When RuZr₂ [I4/mmm] is calculated with DFT-r2SCAN, the volume is 19.1 Å³/atom. When YTeI [P4/nmm] is calculated with PET-OMat-S+D3(BJ) (machine-learned potential), the volume is 30.5 Å³/atom. We ran PET-MAD-S 1.6 (machine-learned potential) on Cu₂RhTi [P4/mmm] and found that its volume is 13.1 Å³/atom. When NbHf₂C₂ [R3̄m] is calculated with r2SCAN-L, the density of states within about 0.2 eV of the Fermi level is 0.705 states/eV per atom.